Calculated properties

wurtzite zinc(II) oxide, Mn replacing Zn, charge +2, spin 3/2, about Cs symmetry, nucleus: Zn with 4 O at 1.93 to 2.04 Å, 3.33 Å from the atom with the most spin, mean of 2 alike; r2SCAN on HSE06 geometries; ⁶⁷Zn electric quadrupole coupling e²qQ/h 17.3 MHz; Voronoi spin population of the atom 0.010 electrons